rev-vdW-DF2 gives MoOCl$_{4}$/Mo(110) (remark: some starts fell apart, so it may be short-lived) a vibrational zero-point energy change accompanying adsorption of -0.01 eV, a q$_{Bader}$(ads) of -2.28 e, a ΔΦ upon adsorption (1 adsorbate per 1.12 nm²) of 0.58 eV and a highest-frequency harmonic mode of the adsorbate of 443 1/cm.